- Mo substituting for Ni at the Σ3 (112)[1-10] symmetric tilt grain boundary in NiAl with the CsCl structure, solute coverage of one atom per 0.80 nm²: RPBE (remark: not checked against measurements) segregation energy from a substitutional site in bulk NiAl (negative if bound) (most stable site) -0.40 eV